First-principles data

intermetallic Ba$_{2}$Pd$_{4}$AgBi$_{3}$ (P$\bar{4}$m2) | r²SCAN+rVV10 | states at the Fermi level per eV per atom of its element (Ba 5d): 0.46 | states at the Fermi level per eV per atom of its element (Pd 4d): 0.33 | states at the Fermi level per eV per atom of its element (Ag 4d): 0.046 | states at the Fermi level per eV per atom of its element (Bi 6s): 0.030 | states at the Fermi level per eV per atom of its element (Bi 6p): 0.63
intermetallic Fe$_{3}$Ru (P4/mmm) | r²SCAN | states at the Fermi level per eV per atom of its element (Fe 3d): 0.42 | states at the Fermi level per eV per atom of its element (Ru 4d): 1.24
Mg2ZrPd (F-43m) | r²SCAN | states at the Fermi level per eV per atom of its element (Zr 4d): 0.46 | states at the Fermi level per eV per atom of its element (Pd 4d): 0.036
magnesium iron phosphide MgFe$_{6}$P$_{4}$ (P$\bar{6}$m2) | r²SCAN | states at the Fermi level per eV per atom of its element (Fe 3d): 0.70 | states at the Fermi level per eV per atom of its element (P 3p): 0.089
Y3Zn2Ga4 (C2/m) | r²SCAN | states at the Fermi level per eV per atom of its element (Y 4d): 0.88 | states at the Fermi level per eV per atom of its element (Zn 3d): 0.017 | states at the Fermi level per eV per atom of its element (Ga 4s): 0.013 | states at the Fermi level per eV per atom of its element (Ga 4p): 0.29
intermetallic Ba$_{2}$NiPd (R3m) | r²SCAN+rVV10 | states at the Fermi level per eV per atom of its element (Ba 5d): 0.41 | states at the Fermi level per eV per atom of its element (Ni 3d): 0.72 | states at the Fermi level per eV per atom of its element (Pd 4d): 0.26
intermetallic NbNi$_{6}$Cu (P$\bar{6}$m2) | r²SCAN | states at the Fermi level per eV per atom of its element (Nb 4d): 0.22 | states at the Fermi level per eV per atom of its element (Ni 3d): 0.69 | states at the Fermi level per eV per atom of its element (Cu 3d): 0.19
titanium tantalum gallium nitride Ti$_{3}$TaGa$_{2}$N$_{2}$ (P3m1) | r²SCAN | states at the Fermi level per eV per atom of its element (Ti 3d): 0.84 | states at the Fermi level per eV per atom of its element (Ta 5d): 0.53 | states at the Fermi level per eV per atom of its element (Ga 4s): 0.006 | states at the Fermi level per eV per atom of its element (Ga 4p): 0.14 | states at the Fermi level per eV per atom of its element (N 2p): 0.061